freestanding (111)-oriented HfO2 thin film 2 cation layers thick, cut from the ferroelectric orthorhombic Pca2_1 phase, polar axis c, 1×2 cell, with 1 × (O²⁻ added on the positive face and O²⁻ taken off on the negative face) per 90 Å² cell, faces named by its polarization as cut by r²SCAN+rVV10 (remark: not checked against measurements; the film left that phase as it relaxed, and what it became depends on the search) => surface excess stress per side of the slab, parallel to the 7.11 Å cell axis (negative if compressive) 2.40 N/m, excess stress per surface transverse to the 7.11 Å cell edge (positive values tensile) 2.40 N/m, absolute in-plane excess shear stress per surface parallel to the 7.11 Å cell edge 0.80 N/m